Formula  Symmetry  Case  Method  Remark  Result
rhombohedral V2Te3  No. 148  -  PBEsol  -  density of states within about 0.4 eV of the Fermi level 0.914 states/eV per atom; spin polarisation near the Fermi level 75.73 %; largest spin moment on one atom 2.049 μB
C15 Al2Sc  -  Zr replacing Sc (ZrSc), 1 in 8  PBE  -  density of states within about 0.4 eV of the Fermi level 0.514 states/eV per atom
orthorhombic NbTa2HfC4  No. 65  Zr replacing Ta (ZrTa), 25% Zr  PBE  -  density of states within about 0.4 eV of the Fermi level 0.302 states/eV per atom
hexagonal CrSe(11-20) surface  No. 194  5.5 Å film  PBEsol  not the ground state  density of states within about 0.4 eV of the Fermi level 0.608 states/eV per atom; spin polarisation near the Fermi level 28.93 %; largest spin moment on one atom 3.217 μB
L10 NiCu  P4/mmm  neutral Ni-on-Cu antisite, 32-atom cell  PBEsol  doubtful  density of states within about 0.4 eV of the Fermi level 1.147 states/eV per atom; spin polarisation near the Fermi level -19.44 %; net spin moment of the cell 3.104 μB
hexagonal Sn3GaHf5  No. 193  Ti replacing Hf (TiHf) (8-fold site), 1 in 20  PBEsol  -  density of states within about 0.4 eV of the Fermi level 0.563 states/eV per atom
tetragonal AuHf2  No. 139  under -0.75% of biaxial strain in the (001) plane  PBE  -  density of states within about 0.4 eV of the Fermi level 0.465 states/eV per atom
cubic MnFe  No. 221  neutral Fe on the Mn site (FeMn), 32-atom cell  PBEsol  -  density of states within about 0.4 eV of the Fermi level 1.277 states/eV per atom; spin polarisation near the Fermi level 50.10 %; net spin moment of the cell 49.71 μB; largest spin moment on one atom 2.118 μB
trigonal Al3GaN3P  No. 156  neutral Al on the Ga site (AlGa), 32-atom cell  PBE+D3(BJ)  -  density of states within about 0.4 eV of the Fermi level 0.064 states/eV per atom
IrO2  P42/mnm  Cl substituting for O, 1 in 16  PBEsol  -  density of states within about 0.4 eV of the Fermi level 0.479 states/eV per atom
tetragonal Ga2Mn3V3N2  No. 115  neutral Mn on the Ga site (Mn_Ga) (next to 4 Mn and 8 V), 40-atom cell  PBE  -  density of states within about 0.4 eV of the Fermi level 0.936 states/eV per atom; spin polarisation near the Fermi level -11.02 %; net spin moment of the cell 18.57 μB; largest spin moment on one atom 2.348 μB
cubic Pd  No. 225  -  TPSS  doubtful  density of states within about 0.4 eV of the Fermi level 1.561 states/eV per atom
monoclinic ZrSe3  No. 11  neutral Se vacancy (VSe) (site 2 of 3), 32-atom cell  r²SCAN+rVV10  -  density of states within about 0.4 eV of the Fermi level 0.072 states/eV per atom
rhombohedral NbHfCN  No. 160  O replacing N (ON), 14.3% O  rev-vdW-DF2  -  density of states within about 0.4 eV of the Fermi level 0.314 states/eV per atom
rhombohedral AlTiO3  No. 161  -  AM05  -  density of states within about 0.4 eV of the Fermi level 0.503 states/eV per atom; spin polarisation near the Fermi level 88.83 %; largest spin moment on one atom 0.877 μB
Ba3Ca3Hg4  Amm2  -  PBE  -  density of states within about 0.4 eV of the Fermi level 0.981 states/eV per atom
Hf4CN3  R-3m  neutral N vacancy (site 1 of 2), 32-atom cell  PBEsol  -  density of states within about 0.4 eV of the Fermi level 0.251 states/eV per atom
cubic CdCuBe4  No. 216  neutral Cu vacancy (VCu), 24-atom cell  PBE  doubtful  density of states within about 0.4 eV of the Fermi level 0.151 states/eV per atom
FeB-type HfSi  -  neutral Hf self-interstitial (Hf_i), 32-atom cell  SCAN  -  density of states within about 0.4 eV of the Fermi level 0.366 states/eV per atom
alpha-PtTi  -  -  rev-vdW-DF2  -  density of states within about 0.4 eV of the Fermi level 1.005 states/eV per atom
trigonal Mn3Cd2ZnTe6  No. 149  -  PBE  not the ground state  density of states within about 0.4 eV of the Fermi level 0.405 states/eV per atom; spin polarisation near the Fermi level 3.01 %; largest spin moment on one atom 4.236 μB
B1 InN  -  -  PBE  -  density of states within about 0.4 eV of the Fermi level 0.026 states/eV per atom
tetragonal LaBC  No. 107  Ca replacing La (CaLa), 1 in 8  r2SCAN  -  density of states within about 0.4 eV of the Fermi level 0.377 states/eV per atom
TiTaMo2Si8  C222  neutral H interstitial, 24-atom cell  r2SCAN  -  density of states within about 0.4 eV of the Fermi level 0.338 states/eV per atom